Simulation summary

Within r2SCAN+U shifted to the HSE06 gap, MgNiGeO$_4$ [Imma] is found to have a n$_a$(589 nm) of 1.89, a refractive index n along [010] at λ = 589 nm of 1.91 and a RI at 589 nm (along c) of 1.90.
La$_2$ZrSe$_5$ [Pnma] was studied in r2SCAN+rVV10 shifted to the HSE06 gap, where its n$_a$(589 nm) equals 3.51, its refractive index n along [010] at λ = 589 nm equals 3.89 and its RI at 589 nm (along c) equals 3.48.
Within r2SCAN+U, wolframite-type NiMoO4 [P2/c] is found to have a magnitude of the Mo quadrupole coupling constant of 5.36 MHz and a highest zero-field quadrupole resonance frequency of the Mo nuclei of 1.44 MHz.
Within r2SCAN, Sc$_5$Zr$_4$N$_{10}$ [C2/m] is found to have an average Bader volume of Sc of 8.8 Å³, an average Bader volume of Zr of 10.9 Å³ and an average Bader volume of N of 14.4 Å³.